{"formula": "In5Bi (10-10)", "sg": "R32, rhombohedral", "case": "thickness t = 9.9 Å", "xc": "HSE12s", "computed E_gap [eV]": 0.00}